ZnAg₂SiO₄ (space group Pc) / HSE06 / minimum first-shell distance around O: 1.632 Å / longest center-to-vertex distance in the O coordination polyhedron: 1.642 Å
strontium dioxide (space group C2/c) / PBEsol / minimum first-shell distance around O: 1.493 Å / longest center-to-vertex distance in the O coordination polyhedron: 1.493 Å
NbTaK₂O₆ (space group Imm2), -1% biaxial strain in the (010) plane / r²SCAN (remark: doubtful: two programs disagree under PBEsol) / minimum first-shell distance around O: 1.985 Å / longest center-to-vertex distance in the O coordination polyhedron: 2.002 Å
lithium platinate (space group C2/m) / r²SCAN / minimum first-shell distance around O: 2.026 Å / longest center-to-vertex distance in the O coordination polyhedron: 2.179 Å